Computed values

vitreous WO₃, reaction W-O + NH3 → W-NH2 + H-O of one molecule with one W-O bond, on average for 3 bonds taken as representative; r2SCAN+rVV10 (remark: barely checked against measurements; a learned potential made the glass; its cells are open ones, with large voids; probably about 0.2 eV too low, to judge by coupled cluster on molecules; the search is unsure in glasses with a metal; at some sites the attacked bond doesn't fully break); transition-state energy (relative to the free gas and the empty glass): 0.68 eV
amorphous Ga2O3, reaction Ga-O + H2 → Ga-H + H-O of one molecule with one Ga-O bond, at one 1.79 Å bond picked for a low transition state, with the attacked Ga bonded to 4 O, and the leaving O to 2 Ga at an angle of 103° to the bond; r2SCAN+rVV10 (remark: barely checked against measurements; a learned potential made the glass; other bonds change too; probably about 0.2 eV too low, to judge by coupled cluster on molecules; the search is unsure in glasses with a metal; reducing the cations instead may be far more favourable; includes a lasting rearrangement of the glass); transition-state energy (relative to the free gas and the empty glass): 0.39 eV
phosphosilicate glass (PSG) with P:Si = 1:8 (Si₃₂P₄O₇₄ model), reaction Si-O + CH3OH → Si-OCH3 + H-O of one molecule with one Si-O bond, on average for 3 bonds taken as representative; r2SCAN on r2SCAN+rVV10 geometries (remark: barely checked against measurements; the glass is a bond-switching model; probably about 0.2 eV too low, to judge by coupled cluster on molecules); transition-state energy (relative to the free gas and the empty glass): 2.06 eV; activation barrier (from the molecule's lowest state beside the bond): 2.18 eV
amorphous TeO2, reaction Te-O + H2O → Te-OH + H-O of one molecule with one Te-O bond, at one 2.11 Å bond picked for a low transition state, with the attacked Te bonded to 4 O, and the leaving O to 2 Te at an angle of 125° to the bond; r2SCAN on r2SCAN+rVV10 geometries (remark: barely checked against measurements; a learned potential made the glass; other bonds change too; probably about 0.2 eV too low, to judge by coupled cluster on molecules); transition-state energy (relative to the free gas and the empty glass): 0.31 eV; activation barrier (from the molecule's lowest state beside the bond): 0.60 eV
vitreous ZnSnO₃, reaction Sn-O + NH3 → Sn-NH2 + H-O of one molecule with one Sn-O bond, one typical bond, r(Sn–O) = 2.04 Å, CN(attacked Sn) = 6 O, CN(leaving O) = 2 Sn + 1 Zn, θ at O = 127°, 128° relative to the bond; r2SCAN on r2SCAN+rVV10 geometries (remark: barely checked against measurements; a learned potential made the glass; other bonds change too; probably about 0.2 eV too low, to judge by coupled cluster on molecules; the search is unsure in glasses with a metal; includes a lasting rearrangement of the glass; a higher saddle may lie on the way); transition-state energy (relative to the free gas and the empty glass): 2.68 eV
amorphous SiOCN (hydrogen content 11 at.%, cell composition Si₄₀O₄₀N₁₈C₁₀H₁₄), reaction Si-O + HBr → Si-Br + H-O of one molecule with one Si-O bond, lowest of all such bonds tested; rev-vdW-DF2 on r2SCAN+rVV10 geometries (remark: barely checked against measurements; the glass is a bond-switching model; probably about 0.2 eV too low, to judge by coupled cluster on molecules); transition-state energy (relative to the free gas and the empty glass): 0.33 eV
vitreous Nb₂O₅, reaction Nb-O + H2S → Nb-SH + H-O of one molecule with one Nb-O bond, representative scissile bond of 1.94 Å, attacked Nb center 7-fold coordinated by O, departing O 2-fold by Nb with a bond angle of 166°; r2SCAN on r2SCAN+rVV10 geometries (remark: barely checked against measurements; a learned potential made the glass; other bonds change too; probably about 0.2 eV too low, to judge by coupled cluster on molecules; the search is unsure in glasses with a metal; the attacked bond doesn't fully break); transition-state energy (relative to the free gas and the empty glass): 1.19 eV; activation barrier (from the molecule's lowest state beside the bond): 0.33 eV
(101) surface of α-cristobalite SiO₂ with 4.9 Q³ silanols per nm², reaction La-O-H* + ZnEt2 → La-O-ZnEt* + C2H6 (next cycle's ligand exchange; following O-H* + LaCp3 → O-La(C5H5)2* + CpH and then O-La(C5H5)2* + H2O → O-La(C5H5)(OH)* + CpH and then O-La(C5H5)(OH)* + H2O → O-La(OH)2* + CpH; the grafted La is bonded to two O and two OH of the surface), A_cell = 1.63 nm²; RPBE//r2SCAN+rVV10 (remark: r2SCAN+rVV10 missed its lab check on barriers; a higher saddle may lie on the way; the starting surface has a lower form); transition-state energy (relative to the separated reactants): 0.04 eV; reverse barrier (from the adsorbed products): 1.53 eV